Computed values

gas-phase protolysis Pt(MeCp)(CH3)3 + HCl → Pt(MeCp)(CH3)2Cl + CH4 by r²SCAN-D4//ωB97X-D3(BJ) (remark: the same calculation in ωB97M-V missed its lab check on activation energies) -> 298 K enthalpy of the transition structure for elementary step 2 of 2 on the singlet PES relative to infinitely separated reactants 97.3 kJ/mol
ZnF₂(110) plus one ZnF₂ unit, reaction Zn* + 2 F* + Hhfac(g) → ZnF(hfac)(g) + HF(g) at the added Zn atom (originally bonded to 5 F), 1.65 nm² cell by ωB97M-V//r²SCAN+rVV10 (remark: r2SCAN+rVV10 missed its lab check on which materials etch) -> total reaction energy per atom removed 1.87 eV
adsorbate-free Ir(111), N atom (bonded to O, and to 3 Ir of the surface) of intact adsorbed NO, coverage 0.98 per nm² by r²SCAN+rVV10 -> N-O bond distance 1.21 Å, nitrogen–iridium bond distance to the surface 2.05 Å, height z (z = 0 at the top heavy atom of the adsorbate-free surface) 1.3 Å
monoclinic HfO₂ [P2₁/c, no. 14], B-for-Hf substitution, net spin 2 μB at charge +1 and 1 μB at charge 0 by DD-r²SCAN (remark: it has rearranged away from the named sites; the same atoms are lower as another defect; from an extrapolated curve; such values missed their lab check) -> Franck–Condon relaxation energy in charge state +1 after a vertical transition from charge state 0 1.22 eV, S_HR in charge state +1, from the geometry of charge state 0 39
the gas-phase reaction HfPhCl3 → HfCl3 + Ph by ωB97M-V//PBE0-D3(BJ) (remark: not checked against measurements) -> bond dissociation enthalpy at 298 K 363.3 kJ/mol, G(products) − G(reactants) at 298 K and 1 bar 315 kJ/mol, G(products) − G(reactants) at 500 K and 1 bar 280 kJ/mol, G(products) − G(reactants) at 700 K and 1 bar 245 kJ/mol
surface decomposition of CH₄* to CH₃* + H* on the Al termination of RuAl(100) by optB88-vdW//rev-vdW-DF2 (remark: the same calculation in rev-vdW-DF2 missed its lab check) -> transition-state energy relative to the adsorbed reactant 1.56 eV, transition-state energy relative to the gas-phase reactant 1.41 eV
an isolated pair of neutral Rb and Tc atoms, lowest electronic state found, classical scattering by the repulsive part of the potential, by centre-of-mass energy by scalar-relativistic ωB97M-V (remark: not checked against measurements) -> transport cross-section σ_tr at E = 100 eV 4.78 Å², transport cross-section σ_tr at E = 300 eV 3.05 Å², transport cross-section σ_tr at E = 1000 eV 1.66 Å², transport cross-section σ_tr at E = 3000 eV 0.862 Å²
a-In–Ga–Zn–O with cation ratio In:Ga:Zn = 3:1:1, Ga atom (with a share of the trapped electrons; neighbours O at 1.86, 1.93 and 1.95 Å; nearest metal In at 2.69 Å; 2.95 Å from the defect) at interstitial H (charge -1; as a hydroxyl; nearest metals In at 2.4 Å, In at 2.5 Å, In at 2.9 Å, Ga at 2.9 Å and Ga at 3.3 Å) by HSE06 ΔSCF on r²SCAN geometries (remark: not checked against measurements; a learned potential made the glass; metals trap two of the electrons, and in HSE06 such forms are almost never as stable as charge +1; without the cell's charged background, about 0.2 eV higher per unit of positive charge) -> Ga 2p binding energy relative to the average for gallium in the defect-free film -0.22 eV
isolated neutral Ag–Te atom pair, lowest electronic state found, spin-unrestricted by scalar-relativistic r²SCAN -> ⟨S²⟩ value at R = 2.4 Å 0.76
hafnon (HfO₄Si), Al-for-Si substitution, charge +1, spin 1, about C2 symmetry by HSE06 (remark: a lower, rearranged state exists) -> combined contribution of all aluminum atoms to the net spin magnetisation -0.01 electrons, combined contribution of all hafnium atoms to the net spin magnetisation -0.04 electrons, combined contribution of all oxygen atoms to the net spin magnetisation 2.05 electrons, combined contribution of all silicon atoms to the net spin magnetisation -0.01 electrons
amorphous Al2O3 with 7.2 OH per nm², surface Al atom (bonded to 5 O, and to O of the adsorbate; 1.8 Å below the adsorbate-free surface's top heavy atom) beside intact adsorbed Ti(OMe)4, coverage 0.90 per nm² by r²SCAN ΔSCF on r²SCAN+rVV10 geometries (remark: its lab check passed, but had no case like this; one small patch, and a learned potential made the glass; the surface is metastable, as it has a lower form) -> ΔBE(Al 2p3/2) vs. the substrate peak 0.77 eV, Al 2p3/2 XPS shift due to initial-state effects, measured from the substrate's own peak 0.72 eV, final-state term of ΔE_B(Al 2p3/2) relative to the substrate peak 0.05 eV
orthorhombic yttrium nickel germanide (YNiGe) [Pnma, no. 62], r2SCAN structure, axes b < a < c by PBEsol + Boltzmann transport with a constant mean free path (remark: not checked against measurements) -> transverse Lorentz-force magnetoresistance Δρ/ρ (mean over three axes, B × MFP = 100 T nm) 2.3 %, transverse Lorentz-force magnetoresistance Δρ/ρ (mean over three axes, B × MFP = 1000 T nm) 49 %, longitudinal Lorentz-force magnetoresistance Δρ/ρ_0 (three-axis mean, B × mean free path = 100 T nm) 1.4 %, longitudinal Lorentz-force magnetoresistance Δρ/ρ_0 (three-axis mean, B × mean free path = 1000 T nm) 24 %
silicon nitride wet-etch step in which H2O cleaves the Si-N bond of the model cluster SiF₃-NH₂ in aqueous solution, 3 further explicit waters, in pure water, associative path by ωB97M-V/SMD//B3LYP-D4 (remark: this method missed its lab check; ωB97M-V's Si-N barriers are far below those from measured etch rates) -> Gibbs energy of activation at 25 °C taken as the largest increase from the reactants or any preceding minimum on or off the reaction path 36.2 kJ/mol, lg(k/s⁻¹) per bond from Eyring theory in pure H2O at 25 °C 6.5
InGaZnO₄ quenched into the amorphous state at 3 K ps⁻¹, In atom (bonded to 6 O; 3.15 Å from the defect) at interstitial H (charge -1; as H on metal; nearest metals In at 1.8 Å, Zn at 1.9 Å, Zn at 2.1 Å, Zn at 2.3 Å and In at 3.2 Å) by HSE06 on r²SCAN geometries (remark: such values missed their lab check, which had only other elements; a learned potential made the glass; usually not the lowest form at this charge; includes a lasting rearrangement of the glass) -> indium-115 quadrupolar coupling C_Q -178 MHz
tetragonal Cu-Al compound CuAl₂ [I4/mcm, no. 140], Mg diffusion via vacancies, on Al's site, paired with a vacancy of Al by optB86b-vdW on r²SCAN geometries (remark: not checked against measurements; an upper bound; activation energies built on it missed their lab check) -> migration energy in the (110) plane 0.97 eV, upper bound on the migration barrier for three-dimensional diffusion 1.34 eV, energy of the highest solute–vacancy exchange transition state above the lowest-energy solute–vacancy pair 0.76 eV
clean (100) surface of TiN, reaction [C5H7O2]* + TiCl4 → Cl* + [C5H7O2]TiCl3* at a full inhibitor layer of acetylacetone (enol) (bound by Hacac → C5H7O2* + ½ H2; 3.4 per nm²), 1.78 nm² cell, gas at 10 Pa by transition-state theory on rev-vdW-DF2//r²SCAN+rVV10 (remark: not checked against measurements; from a constrained structure, not a true saddle; the adsorbed precursor is ionized, so this holds only at about one per cell; the top may be a constrained point on the way into the layer; with estimated vibrations) -> activation energy for reaction out of the adsorbed state from the Arrhenius equation at 250 °C 1.93 eV, log10 of the rate constant from the adsorbed state in s⁻¹ at 250 °C -7.1, log10 of the site-normalised forward rate (s⁻¹) at 250 °C, reverse step neglected -12.6
zirconium-doped, cation-deficient Al₀.₇₅Sc₀.₂₅N, hexagonal BN-like polymorph with planarity enforced, 12.5% dopant and 4.17% compensating vacancies on cation sites, stress-free, one quasi-random Al28Sc12Zr6N48 cell by r²SCAN+rVV10 -> N effective coordination number 4.2, average length of bonds to N 2.013 Å
α-quartz O₂Si, Ir interstitial defect, charge -1, atom: O with 2 Si at 1.77 Å and 1 Ir at 2.05 Å, 2.0 Å from the defect by HSE06 ΔSCF on r²SCAN geometries (remark: such values missed their lab check) -> O 1s XPS chemical shift relative to the defect-free host -2.24 eV
NiCl2(10-14) with one added NiCl2 unit, reaction Ni(PMe3)* + 2 Cl* → NiCl2(PMe3)(g) at the added Ni atom (originally bonded to 4 Cl), 1.44 nm² cell by ωB97M-V//r²SCAN+rVV10 (remark: not checked against measurements; a structure isn't fully relaxed; another spin state is close in energy) -> etch product desorption energy 2.29 eV
interstitial C at the Σ3 (111)[1-10] symmetric tilt grain boundary in CsCl-type NiAl, 7.04 solute atoms per nm² by PBEsol + Landauer transport (remark: the same calculation in r2SCAN missed its lab check on pure metals' clean boundaries; may not be converged) -> solute contribution to the specific grain boundary resistance 0.332 fΩ m², resistance–area product (RA) 1.01 fΩ m², mean electron reflection probability 52.3 %, areal Landauer conductance 0.5168 ×10¹⁵ S/m²
gaseous CH2(SiH3)2⁺, doublet, cation of: 1,3-disilapropane by ωB97X-D3(BJ) -> zero-point vibrational energy 2.046 eV
aqueous cleavage of the Si-O bond of Si(OH)2(O⁻)-OSiH3 (a cluster model of SiO2 in an alkali) by HF with H3O⁺, 3 further explicit waters, etchant at 1 mol/L, its parts already together, associative path by ωB97M-V/SMD//B3LYP-D4 (remark: this method missed its lab check) -> E_el(reactant complex) − E_el(separated reactants) -142.2 kJ/mol, ΔE‡_el (separated reactants → TS1, Si-F bond formation) -116.8 kJ/mol, electronic energy of adduct IM1 with respect to the separated reactants -138.5 kJ/mol, electronic energy ΔE of the second TS (transfer of H) measured from the separated reactants -125.2 kJ/mol, INT2 (adduct) electronic energy relative to infinitely separated reactants -132.0 kJ/mol, E_elec(TS3, Si–O cleavage) − ΣE_elec(isolated reactants) -131.0 kJ/mol
reaction CFClBr₂(g) + e⁻ → CClBr₂⁺(g) + F⁻(g) + e⁻ by ωB97M-V//ωB97X-D3(BJ) (remark: not checked against measurements) -> minimum energy thermochemically required for the reaction at 0 K 9.01 eV
single Co atom adsorbed on the bare Ta-terminated θ-TaN(0001) surface by r²SCAN+rVV10 (remark: this method missed its lab check on metal adatoms; the program warned about an electronic state; functionals disagree on its spin; the slab's magnetism may be an artefact) -> adatom adsorption energy, E_ads = E(slab+atom) − E(slab) − E(atom) -4.790 eV
magnesium oxide (MgO), N-for-O substitution, charge +2, spin 1/2, about C2v symmetry, nucleus: O with 6 Mg at 2.10 to 2.16 Å, 2.72 Å from the atom with the most spin, mean of 4 alike by HSE06 (remark: this charge is never the stable one; the sign means little, as η is near 1) -> e²qQ/h for ¹⁷O 0.82 MHz, asymmetry parameter η 0.92
gaseous CS2, name: carbon disulfide by r²SCAN-D4//ωB97X-D3(BJ) (remark: not checked against measurements) -> electron affinity (adiabatic) 0.47 eV, anion VDE 1.28 eV
orthorhombic calcium silver silicide (Ca₂AgSi₃) [Fmmm, no. 69], r2SCAN structure, axes a < b < c by HSE06 -> average Fermi velocity 5.90 ×10⁵ m/s
one indium atom on an unsupported 1H-phase MoS₂ monolayer with one sulfur vacancy on the upper side by RPBE on r²SCAN+rVV10 geometries (remark: the same calculation in r2SCAN+rVV10 missed its lab check) -> E_b at the lowest-energy site, relative to the free atom (positive = bound) 1.79 eV, energy at the penetration transition state, referenced to the free atom 5.09 eV, ΔE at the most stable site, relative to an adatom on the defect-free sheet -1.12 eV, saddle-point energy for permeation through the sheet, relative to an adatom on the pristine sheet 5.76 eV
orthorhombic titanium silicide (TiSi₂) [Fddd, no. 70], random substitution of silicon by germanium, 6.2 per 100 lattice sites, or 9% of the Si sites, atoms at rest, averaged over directions by LDA + Kubo-Greenwood on PBEsol geometries (remark: not checked against measurements; the extrapolation to zero broadening is over 20% unsure; unreliable and perhaps mostly an artifact, as the method gives even the perfect crystal a sizable resistivity) -> ρ_res 3.2 micro-ohm cm, residual resistivity per unit defect concentration 0.52 μΩ cm per % of sites
monoclinic Ga₂O₃, O vacancy paired with a Mg-for-Ga substitution, charge 0, spin 1/2, on the O site with 3 Ga at a mean 1.91 Å and the Ga site with 6 O at a mean 2.00 Å, about C1 symmetry, nucleus: O with 3 Ga at 1.84 to 1.95 Å, 1.85 Å from the atom with the most spin by r²SCAN on HSE06 geometries (remark: this charge is never the stable one) -> e²qQ/h for ¹⁷O 6.55 MHz, spin-up minus spin-down electron count in the atom's Voronoi cell 0.065 electrons
cubic Rh-Al compound RhAl [Pm-3m, no. 221], free-standing (100) nanofilm (thickness 1.04 nm), 7 atomic layers, both faces Al-terminated, 300 K, current along [010] by PBEsol + non-self-consistent spin-orbit coupling on rescaled r²SCAN geometries (remark: not checked against measurements; the relaxation wasn't fully converged; functionals differ widely on its moments; run without spin, though it may be magnetic) -> width-normalised ballistic conductance for a chemical potential shift of -0.2 eV 7.28 G₀/nm, width-normalised ballistic conductance for a chemical potential shift of -0.1 eV 9.00 G₀/nm, width-normalised ballistic conductance for a chemical potential shift of +0.1 eV 12.6 G₀/nm, width-normalised ballistic conductance for a chemical potential shift of +0.2 eV 13.5 G₀/nm
polar orthorhombic (Pca21) Hf0.5Zr0.5O2 with La on 6.25% of the cation sites and compensating vacancies on 1.56% of the O sites, (111) film at -2% biaxial strain, one quasi-random Hf15Zr15La2O63 cell, single domain, axis 1 the long one and 3 along the polarization as counted from fluorite by r2SCAN (remark: not checked against measurements) -> stiffness coefficient C11 377 GPa, stiffness coefficient C22 377 GPa, stiffness coefficient C33 384 GPa, stiffness coefficient C23 131 GPa, stiffness coefficient C13 125 GPa, stiffness coefficient C12 153 GPa